DFT results

| Formula | Space group | System | Method | Remark | Surface energy [J/m2] |
|---|---|---|---|---|---|
| Na2O | Pnma | (100) surface | DFT-r2SCAN | - | 0.57 |
| CdInSbTe | R3m | (10$\bar{1}$4) facet | r²SCAN+rVV10 | - | 0.57 |
| NiPb$_{15}$S$_{32}$ | I4 | (100) facet, NSP calculation | DFT-r2SCAN | perhaps lowered by a distortion | 0.39 |
| PRu$_2$Tb | Pnma | (121) facet | DFT-r2SCAN | - | 1.51 |
| Ba$_2$KO$_5$V | I4/mcm | (112) facet | DFT-r2SCAN | - | 0.57 |
| Ba$_3$In$_4$O$_{10}$Sr | P4$_2$/mmc | (001) facet | DFT-r2SCAN | - | 0.89 |
| Sc7Zr2N6 | P-31m | (0001) surface | r²SCAN+rVV10 | - | 1.73 |
| CuMg2ScTe4 | I-4 | (101) surface | r²SCAN+rVV10 | may be polar | 0.58 |